CsRbNb2O6 in P-1 by r2SCAN meta-GGA -> V/N 18.2 A^3/atom
Cl2CuO2Pb2 in I4/mmm by r2SCAN+rVV10 -> V/N 17.9 A^3/atom
β-AgBiSe2 by r2SCAN+D4 -> total magnetic moment per atom 0.00 μ_B/atom
ThRu3B2 in P6/mmm by r2SCAN meta-GGA -> crystal density 11.41 g/cc, cohesive energy (E_coh) 6.75 eV per atom, electronic density of states at the Fermi level N(EF) 0.64 per eV per atom
CuK2O6Pd3 in R-3m by r2SCAN meta-GGA (remark: the magnetic order is undecided) -> maximum atomic magnetic moment μ_max 0.99 μB, μ_0M_s 0.18 T, modulus of the electron spin polarization P(EF) 100 %, energy by which FM order is favored over the best competing order 0.0 meV per magnetic atom
Cu3GaSe4Ti in P-43m by r2SCAN meta-GGA -> ΔHf -0.52 eV per atom
Na3MgNbO5 in C2/m by the RPA on the volume (on PBEsol's orbitals) -> V_RPA 11.37 A^3/atom
DyLuS3 in R3 by HSE06 hybrid DFT (remark: 4f levels left out) -> calculated minimum direct band gap 3.50 eV